Computed values

| formula | space group | case | method | remark | result |
|---|---|---|---|---|---|
| hydroxylated α-Al2O3(1-102), with 4.1 terminal OH and 4.1 bridging OH per nm², after replacing 5.8 OH per nm² by Br | - | removal of one surface atom as AlBr3(g), periodic surface cell, 1.22 nm² in area | RPBE//r²SCAN+rVV10 | not checked against measurements; a rebuilt layer, which a real surface needn't reach; an upper bound; the starting surface has a lower form | lowest removal energy found among the sites, with any ligands supplied by the surface 1.95 eV |
| Hf$_{0.75}$Zr$_{0.25}$O$_{2}$:Sr (Pca2₁, 6.25% cation-site substitution, 3.12% of O sites vacant for charge balance) | - | at zero stress, one Hf$_{23}$Zr$_{7}$Sr$_{2}$O$_{62}$ SQS realization, spatially uniform switching, roles of polar and spacer layers exchanged | r2SCAN meta-GGA | the same calculation in r2SCAN+rVV10 missed its lab check; real films switch at far lower fields | ideal coercive field from the steepest point of the switching energy profile, forward 6.9 MV/cm; intrinsic E$_{c}$ from the steepest slope of the path (backward) 2.8 MV/cm |
| Hf$_{0.5}$Zr$_{0.5}$O$_{2}$:La,Ta (6.25 and 6.25 cat%, respectively) in the monoclinic P21/c phase | - | epitaxially strained to the (001) plane of the polar phase at +2% biaxial strain, in its own lowest-energy orientation, single Hf$_{14}$Zr$_{14}$La$_{2}$Ta$_{2}$O$_{64}$ SQS | r2SCAN meta-GGA | not checked against measurements | relative energy (polar Pca2_1 film = 0) -67.4 meV per formula unit |
| reaction HCl* → Cl* + H* on Si-terminated NiSi$_{2}$(111) precovered with 15.6 Ni per nm² | - | slab area 1.15 × 10⁻¹⁴ cm² per cell | r²SCAN+rVV10//rev-vdW-DF2 | not checked against measurements | reaction energy with each species adsorbed separately -0.61 eV |
| HfSiO4 | I41/amd | N on O's site next to N on O's site, charge -1, spin 1/2, about C1 symmetry, nucleus: O with 1 Si at 1.63 Å and 2 Hf at 2.12 to 2.25 Å, 2.81 Å from the atom with the most spin | r²SCAN on HSE06 geometries | this charge is never the stable one; in a test radical the isotropic part was over 25% off the all-electron value | a$_{iso}$(¹⁷O) -4.16 MHz; anisotropic part b of the ¹⁷O hyperfine interaction (A∥ = a$_{iso}$ + 2b) -3.15 MHz |
| amorphous In-Ga-Zn oxide (In:Ga:Zn = 1:3:2) | - | O atom (bonded to 3 Ga at 1.83 to 1.92 Å), defect-free, quenched sample 8 | r²SCAN with semicore states | such values missed their lab check; a learned potential made the glass | ¹⁷O quadrupole coupling C_Q (eQV_zz/h) 6.57 MHz |
| indium gallium oxide (amorphous, 1 In per 5 Ga) | - | O atom (neighbours Ga at 1.84 Å (which has 4 O), Ga at 1.93 Å (6 O), Ga at 1.93 Å (5 O); 3.26 Å from the defect) at an O vacancy (charge 0; the missing O was bonded to 1 In and 3 Ga; nearest metals Ga at 1.3 Å, In at 2.2 Å, Ga at 2.4 Å, Ga at 3.0 Å and In at 3.5 Å) | r²SCAN with half a core hole | such values missed their lab check; a learned potential made the glass | O K-edge NEXAFS onset shift referenced to the same atom without the defect -0.33 eV; O K-edge XANES centroid shift (same atom, with defect minus without) 0.45 eV |
| ZnF2(110) | - | reaction Zn* + 2 F* + N2H4(g) → Zn vacancy + ZnF2(N2H4)(g) at a top Zn atom (originally bonded to 5 F), 1.65 nm² cell | rev-vdW-DF2//r²SCAN+rVV10 | not checked against measurements | overall ΔE per removed atom 2.16 eV |
| tetragonal ruthenium dioxide | P4$_{2}$/mnm, #136 | rutile-type structure, shear on (001) along [010], other stresses relaxed | r2SCAN meta-GGA | - | d(Ru–O) of the most stretched bond at shear strain γ = 0% 1.984 Å; d(Ru–O) of the most stretched bond at shear strain γ = 1.4% 1.988 Å; d(Ru–O) of the most stretched bond at shear strain γ = 3.5% 1.994 Å; d(Ru–O) of the most stretched bond at shear strain γ = 7% 2.005 Å; d(Ru–O) of the most stretched bond at shear strain γ = 10.5% 2.016 Å; d(Ru–O) of the most stretched bond at shear strain γ = 14% 2.028 Å |
| non-crystalline InGaZnO$_{4}$ carrying 6.9 OH per nm² of surface | - | C atom (in C5H14NOSn; bonded to 3 H and N; one of 2 alike) of the adsorbed product of the step O-Sn(iPr)(NMe2)2* + H2O → O-Sn(iPr)(NMe2)(OH)* + HNMe2 (earlier: Sn(iPr)(NMe2)3 binds at O-H and loses NMe2 as HNMe2), coverage 0.86 × 10¹⁴ cm⁻² | HSE06 ΔSCF on r²SCAN+rVV10 geometries | its lab check passed, but had no case like this; one small patch, and a learned potential made the glass; the surface is metastable, as it has a lower form; the product may have lower forms | binding energy E$_{b}$ of the carbon 1s level with respect to the vacuum level of the surface without adsorbates (calibrated to one measured line) 290.54 eV |
| GeH$_{4}$ + H$_{2}$O$_{2}$ → GeH$_{3}$OOH + H$_{2}$ (gas-phase protonolysis) | - | - | transition-state theory with Eckart tunneling on PBE0-D3(BJ)//ωB97X-D3(BJ) | the same calculation in ωB97M-V missed its lab check on rates | log₁₀[k$_{∞}$(100 °C)/(cm³ molec⁻¹ s⁻¹)] -35.5; log₁₀[k$_{∞}$(200 °C)/(cm³ molec⁻¹ s⁻¹)] -30.7; log₁₀[k$_{∞}$(300 °C)/(cm³ molec⁻¹ s⁻¹)] -27.5; log₁₀[k$_{∞}$(400 °C)/(cm³ molec⁻¹ s⁻¹)] -25.2 |
| gallium zinc oxide (amorphous, 1 Ga per 5 Zn) | - | Zn atom (bonded to 4 O at 1.92 to 2.06 Å), quenched structure 3, no defects | r²SCAN with semicore states | such values missed their lab check; a learned potential made the glass | zinc-67 quadrupolar coupling C_Q -23.2 MHz |
| bixbyite indium oxide | Ia$\bar{3}$, #206 | Cd dopant on an In site, charge 0, spin 1/2, on the In site with 6 O at a mean 2.19 Å, about C2 symmetry, nucleus: In with 6 O at 2.14 to 2.23 Å, 4.33 Å from the atom with the most spin, mean of 2 alike | r²SCAN on HSE06 geometries | the sign means little, as η is near 1 | quadrupolar coupling constant C$_{Q}$ of ¹¹⁵In 119 MHz |
| polar orthorhombic (Pca21) Hf0.5Zr0.5O2 with Lu on 6.25% of the cation sites and compensating vacancies on 1.56% of the O sites | - | (001) film at -2% biaxial strain, one quasi-random Hf15Zr15Lu2O63 cell, uniform polarization reversal with the polar and spacer layers swapping roles | DFT-LDA | not checked against measurements | polarization reversal barrier 46.0 meV per formula unit; E$_{reversed}$ − E$_{initial}$ (dopants fixed in place) 21.1 meV per formula unit; ½ΔP on switching, c-axis component 56.4 μC/cm2 |
| bare Rh(111) | - | band of the skeletal bend at C bonded to Co, O and three Rh (mixed with the antisymmetric Co-C stretch of CH bonded to two C and Co; antisymmetric Rh-C stretch of C bonded to Co, O and three Rh; one mode per cell) at the reacting site after the step CoCp(CO)2 → Co(C5H5)(CO)* + CO*, 1.0 nm² cell | r²SCAN+rVV10 | such values missed their lab check in r2SCAN+rVV10; the product may have lower forms | harmonic vibrational wavenumber ν̃ 365 cm⁻¹; harmonic frequency with H replaced by D 355 cm⁻¹ |
| interstitial chlorine in amorphous indium gallium zinc oxide (In:Ga:Zn = 1:3:6) | - | site-averaged value | HSE06 (relaxed in HSE06) + transition-state theory with r²SCAN prefactors | a learned potential made the glass; not checked against measurements; a lower hop is often missed; one hop doesn't show how mobile it is | log10 of the Cl jump frequency per second via the lowest-barrier path, q = -1, at 100 °C -5.4; log10 of the Cl jump frequency per second via the lowest-barrier path, q = -1, at 250 °C -0.2; log10 of the Cl jump frequency per second via the lowest-barrier path, q = -1, at 400 °C 2.7 |